Simulation summary

## SrMgCl4 (P4/mmm)
DFT-PBE results
theoretical band gap: 3.13 eV

## NbLi$_2$SbO$_6$ (R3)
DFT (LDA) results
theoretical band gap: 2.85 eV

## inverse spinel Mg2SnO4 (Imma)
HSE06@PBE results
theoretical band gap: 4.17 eV

## Al$_5$GaP$_6$ (Cm), -0.8% uniaxial strain along [010]
HSE06@PBE results
theoretical band gap: 2.25 eV

## CsCl-type MgAu, +2.4% uniaxial strain along [001]
revPBE+D3(BJ) results
theoretical band gap: 0.00 eV

## NbAlSr$_3$O$_7$ (I4mm), +0.5% biaxial strain in the (001) plane
rSCAN results
theoretical band gap: 0.43 eV

## ordered WSe$_{1.5}$Te$_{0.5}$, freestanding sheet, +2.25% uniaxial strain in its plane, at right angles to a shortest lattice vector
PBE0@PBE results
theoretical band gap: 2.40 eV

## wurtzite AlSb (P6$_3$mc), +2% biaxial strain in the (10-10) plane
HSE06@PBE results
remark: doubtful: the k-points may have missed a band edge, or a crossing of bands
theoretical band gap: 1.43 eV
measured: unstrained AlSb (F-43m): band gap 1.6 eV (300 K)